Simulation summary

We ran r2SCAN on P substituting for S (next to 4 Cd) in Cd3Hg2ZnS6 in P3m1 (1 in 18) (remark: doubtful: the moment doesn't fit the electron count, so bands are partly filled on this k-mesh) and found that its total magnetization of the cell is 0.531 μB and its maximum spin magnetic moment on a single atom is 0.122 μB.

We ran WC on a Sb atom occupying a Mg lattice site in wurtzite-derived Mg$_{2}$PN$_{3}$ (12.5% Sb) and found that its total magnetization of the cell is 1 μB and its maximum spin magnetic moment on a single atom is 0.445 μB.